crystal & space group & system & method & remark & result \\
\hline
ordered Ta0.5Nb0.5P & Cm, No. 8 & at 3 gigapascals & PBE & - & longest distance from Nb to its first shell of neighbours 2.533 Å; change in volume -1.472 % \\
β-MoNi4 & - & +1% equibiaxial strain in (001) & r²SCAN & - & density of states within about 0.2 eV of the Fermi level 0.991 states/eV per atom \\
SbSBr & Pnma & +2.4% biaxial strain in the (100) plane & PBE+D3(BJ) & doubtful: the k-points may have missed a band edge, or a crossing of bands & electron effective mass 0.40 m_e \\
Ca3PBi & Pm-3m & - & PET-OMat-S (machine-learned potential) & - & volume 31.9 Å³/atom \\